DFT results

According to r2SCAN, the (21-31) TB in TaN (WC structure) has a shortest N-N distance of 2.81 Å, a shortest N-Ta distance of 2.02 Å and a shortest Ta-Ta distance of 2.75 Å. According to r2SCAN, the Σ29 (730)[001] symmetric tilt grain boundary in rock-salt TiN has a shortest N-N distance of 2.80 Å, a shortest N-Ti distance of 1.97 Å and a shortest Ti-Ti distance of 2.82 Å. According to r2SCAN, the Σ75 (7-51)[11-2] symmetric tilt grain boundary in rock-salt ZrN has a shortest N-N distance of 2.84 Å, a shortest N-Zr distance of 2.04 Å and a shortest Zr-Zr distance of 3.06 Å.